Calculated properties

At the r²SCAN level, an O atom (bonded to 2 In and 2 Zn; 3.18 Å from the defect) at interstitial H (charge +1; as a hydroxyl; nearest metals Ga at 2.3 Å, Zn at 2.6 Å, Zn at 2.8 Å, Ga at 3.3 Å and In at 3.5 Å) in low-density amorphous InGaZnO4 (5.24 g/cm³) (remark: not checked against measurements; a learned potential made the glass; without the cell's charged background, about 0.2 eV higher per unit of positive charge; with the core hole its sign may differ) shows an initial-state O 1s core-level binding energy shift relative to the O average in the defect-free film of -0.01 eV and a defect-induced initial-state shift in the O 1s binding energy of the same atom of 0.04 eV.